Computed values

mBEEF run on tetragonal tribarium silicate [I4/mcm], Ag dopant on a Si site, on 1 of 4 sublattice sites finished: cell spin magnetic moment = 1 μ_B, largest atomic spin magnetic moment = 0.211 μ_B
PBEsol run on Ruddlesden-Popper Ba2SnO4 [I4/mmm], Be substituting for Sn, 1 in 5 finished: cell spin magnetic moment = 2 μ_B, largest atomic spin magnetic moment = 0.372 μ_B
DSH run on chalcopyrite magnesium silicon phosphide, Ni dopant on a Si site, on 1 of 16 sublattice sites finished: cell spin magnetic moment = 2 μ_B, largest atomic spin magnetic moment = 1.655 μ_B
r²SCAN run on rhombohedral LAO, Zn dopant on an Al site, on 1 of 14 sublattice sites finished: cell spin magnetic moment = 1 μ_B, largest atomic spin magnetic moment = 0.124 μ_B
vdW-DF2 run on titanite-type CaGe₂O₅ [C2/c], Nb dopant on a Ge site (6-fold site), on 1 of 8 sublattice sites finished: cell spin magnetic moment = 0.944 μ_B, largest atomic spin magnetic moment = 0.662 μ_B
TASK run on rhombohedral ScIn₂CrO₆ [R3], Sn dopant on a Cr site, on 1 of 4 sublattice sites finished: cell spin magnetic moment = 9.92 μ_B, largest atomic spin magnetic moment = 3.215 μ_B
PBEsol run on GdVO4 [I41/amd], Ag substituting for V, 1 in 6 (remark: doubtful) finished: cell spin magnetic moment = 40 μ_B
TM run on LiNbO2 [P63/mmc], Ir substituting for Li, 25% Ir (remark: doubtful: the moment doesn't fit the electron count, so bands are partly filled on this k-mesh) finished: cell spin magnetic moment = 1.849 μ_B, largest atomic spin magnetic moment = 1.624 μ_B